Crystal & Space group & Case & Functional & Remark & Result \\
\hline
K$_{2}$AuGa & R3m, No. 160 & - & r²SCAN+rVV10 & - & volume 38.5 Å³/atom \\
MgGa2Te4 & I-4 & (211) surface & r2SCAN meta-GGA & - & surface energy 0.40 J/m2 \\
Co$_{2}$NiGe$_{2}$(210) surface & Pmma, No. 51 & - & r2SCAN meta-GGA & - & surface energy 1.82 J/m2 \\
ZrRhGe & Pnma, No. 62 & - & RPBE & −1.49 eV on another face & adsorption energy of CO by RPBE -1.728 eV \\